* RuIr3 [R-3m], (11-20) surface, 12.1 Å film: rMS-RPBEl work function 4.62 eV
* Ge1 Hf4 N2 P1 [P6̄m2, No. 187], (112̄0) surface plane, 6.6 Å thick layer: HSE06 work function 3.72 eV
* intermetallic V₅RhPt₄ [P4/mmm, No. 123], (1 1 0) surface plane, 5.7 Å thick layer: HSE06 work function 4.67 eV
* yttrium nickel germanide (Y₂NiGe₆) [Amm2, No. 38], (0 1 0) surface plane, 4.0 Å thick layer: PBEsol work function 4.51 eV
* intermetallic ZrTi₂Ru₃ [P4/mmm, No. 123], (1 1 0) surface plane, 6.6 Å thick layer: PBEsol work function 4.52 eV
* intermetallic Pd₄Cu₅ [I4/mmm, No. 139], (1 0 0) surface plane, 8.0 Å thick layer: HISS work function 4.66 eV
* intermetallic LiNbFeSn [F4̄3m, No. 216], (1 1 0) surface plane, 6.5 Å thick layer: r²SCAN+rVV10 work function 3.53 eV
* C1 N3 Ti3 V1 [R3m, No. 160], (112̄0) surface plane, 7.4 Å thick layer: HSEsol work function 3.39 eV
* intermetallic AuCu₂Sn₃ [R3̄, No. 148], (112̄0) surface plane, 7.3 Å thick layer: HSE06 work function 4.23 eV
* yttrium aluminum selenide (Y₃AlSe₂) [Immm, No. 71], (0 0 1) surface plane, 12.7 Å thick layer: PBEsol work function 2.88 eV
* intermetallic NbRu₃Ni₂Al₄ [Amm2, No. 38], (0 1 0) surface plane, 8.4 Å thick layer: r²SCAN+rVV10 work function 4.94 eV
* AgCu3 [P4/nmm], (100) surface, 8.2 Å film: PBEsol work function 4.50 eV
* TaPt [P4/mmm], (110) surface, 17.8 Å film: optB86b-vdW work function 4.69 eV
* vanadium molybdenum boride (V₂MoB₄) [Immm, No. 71], (1 0 0) surface plane, 7.5 Å thick layer: HSE06 work function 4.66 eV
* Pd8Au3, (100) film, about 8 Å thick ({510} on the underlying cubic axes), with Pt for the outermost Pd: OFR2 work function 5.19 eV
* UBi2 [P4/nmm], (100) surface, 11.0 Å film: LDA (remark: not the ground state; doubtful: the cells may differ in a second way, such as a distortion that only some of them made, so their differences needn't come from the stated change) work function 4.11 eV
* Hf3N2 [R-3c], (10-11) surface, 9.1 Å film: r2SCAN work function 3.00 eV
* Sc4ZrN4 [I4/m], (100) surface, 10.7 Å film: HSE06 work function 2.32 eV
* Ga6Sn [P4/nbm], (101) surface, 7.1 Å film: r2SCAN work function 4.11 eV
* intermetallic LaIr₂Al₃ [Cmcm, No. 63], (1 1 0) surface plane, 12.3 Å thick layer: PBEsol work function 3.34 eV
* intermetallic Mg₇Pd₂Ag [P3m1, No. 156], (112̄0) surface plane, 6.9 Å thick layer: PBEsol (remark: doubtful: the cell's symmetry or starting geometry may have kept it from a lower structure) work function 3.87 eV
* Ir3 Se2 Te4 [C2/m, No. 12], (1 0 0) surface plane, 9.7 Å thick layer: N12 work function 4.41 eV
* intermetallic ScNi [Pm3̄m, No. 221], (1 1 0) surface plane, 4.4 Å thick layer: LDA work function 3.44 eV
* intermetallic Mg₆Ir₂Ag [P3̄m1, No. 164], (112̄0) surface plane, 9.1 Å thick layer: LDA work function 3.58 eV